DFT results

We ran DFT (r2SCAN) on Ru$_{2}$LuSi$_{2}$ (space group #139) and found that its elastic shear modulus is 84 GPa and its elastic modulus (E) is 217 GPa.
We ran DFT (r2SCAN) on beryllia (BeO) (space group #58) and found that its elastic shear modulus is 159 GPa and its elastic modulus (E) is 384 GPa. In experiments on BeO (P63mc), the Young's modulus is 345 GPa. In experiments on BeO (bromellite, P63mc), the shear modulus is 162 GPa (298 K).